Computed values

r2SCAN run on TaNi3Al2 in P4/mmm finished: DOS near EF (about ±0.4 eV) = 0.638 states/eV per atom
PBEsol run on Ca6Sn2O in No. 164 finished: unit-cell parameter a = 6.871 angstrom, unit cell dimension c = 5.635 angstrom, ρ = 3.560 g cm⁻³, nearest-neighbor distance averaged over all atoms = 2.610 angstrom, average distance from Ca to the nearest atom = 2.377 angstrom